Computed values

rev-vdW-DF2 gives CHOH* dissociation into CH* and OH* on Mo(110) a length of the breaking C-O bond in the transition state of 1.76 angstrom, an absolute value of the transition-state imaginary frequency, frozen slab of 445 cm^-1, a net charge on the adsorbate at the saddle point (Bader partitioning) of -0.96 e and a ZPE(TS) − ZPE(reactant state) of -0.05 eV.

rev-vdW-DF2 predicts that the dissociation of adsorbed CH<sub>3</sub>C(O)<sub>2</sub>CHC(CH<sub>3</sub>)O into adsorbed acetylacetonate and adsorbed O on Rh(211) (acac: acetylacetonate) has a length of the breaking C-O bond in the transition state of 1.85 angstrom, an absolute value of the transition-state imaginary frequency, frozen slab of 264 cm^-1, a net charge on the adsorbate at the saddle point (Bader partitioning) of -1.27 e and a ZPE(TS) − ZPE(reactant state) of -0.04 eV.